Computed values

When S2Se2TaW [P-6m2] is calculated with rev-vdW-DF2, the near-Fermi-level density of states (DOS, window half-width ≈ 0.2 eV) is 0.480 states/eV per atom.
We ran rVV10 on AlCu [R-3m] and found that its near-Fermi-level density of states (DOS, window half-width ≈ 0.2 eV) is 0.312 states/eV per atom and its ⟨vF⟩ is 9.791 10⁵ m/s.
When HfNbO6Sr2 [P4/mmm] (under 9 GPa pressure) is calculated with LDA, the near-Fermi-level density of states (DOS, window half-width ≈ 0.2 eV) is 0.202 states/eV per atom.
When hcp Cd (+2.25% uniaxial deformation along [11-20]) is calculated with LDA, the near-Fermi-level density of states (DOS, window half-width ≈ 0.2 eV) is 0.298 states/eV per atom and the ⟨vF⟩ is 12.04 10⁵ m/s.